First-principles data

* In2Ga2SSe3 (P3m1), Pb at the In position (site 1 of 2), 25% Pb doping: PBEsol+D3 theoretical gap between filled and empty levels 0.000 eV
* SnSiO4 (Cmmm), N at the O position (4-fold site), 25% N doping: PBEsol theoretical gap between filled and empty levels 0.500 eV
* Sb4Se3Te3 (P-1): rev-vdW-DF2 theoretical gap between filled and empty levels 0.083 eV
* Sn2S3Se (P2/m), Bi substituting for Se, 1 in 4: r2SCAN theoretical gap between filled and empty levels 0.000 eV
* Al2PSb (P-4m2), neutral Al monovacancy, simulation box of 32 atoms: PBEsol theoretical gap between filled and empty levels 0.000 eV
* WSTe (P-6m2): HSE06 theoretical gap between filled and empty levels 0.129 eV
* Mo2S2TeSe (P3m1), neutral Se monovacancy (site 2 of 2), simulation box of 36 atoms: LDA theoretical gap between filled and empty levels 0.000 eV
* WMoS2Te2 (P-6m2): HSE06 theoretical gap between filled and empty levels 0.092 eV
* SiGe (P3m1), neutral Si monovacancy (site 1 of 3), in-plane biaxial strain of +1.5%, (0001) orientation (pseudocubic {111}), 24-atom simulation cell: PBE theoretical gap between filled and empty levels 0.000 eV
* Ag3Cu5O4 (Cm), Pb at the Cu position (site 1 of 4), 20% Pb doping: PBEsol theoretical gap between filled and empty levels 0.000 eV
* Ga3Al2AsSb4 (Imm2), Se at the Sb position (site 2 of 4), 25% Se doping: PBEsol theoretical gap between filled and empty levels 0.000 eV
* nevskite (BiSe) (P-3m1), S at the Se position (site 2 of 3), 16.7% S doping: revPBE+D3(BJ) theoretical gap between filled and empty levels 0.000 eV
* ZrSn3S3Se5 (Pm), neutral interstitial Zr, simulation box of 24 atoms: rSCAN theoretical gap between filled and empty levels 0.000 eV
* SnTe (I4/mmm), In substituting for Sn, under +1% of biaxial strain in the (001) plane, 1 in 16: LDA theoretical gap between filled and empty levels 0.000 eV
* Cu2O (Pn-3m), F substituting for O, 1 in 8: PBEsol+D3(BJ) theoretical gap between filled and empty levels 0.000 eV
* Mg2TiGeO6 (R3), N at the O position (site 2 of 2), 1/24 substitution: r2SCAN+D3(BJ)-ATM theoretical gap between filled and empty levels 1.750 eV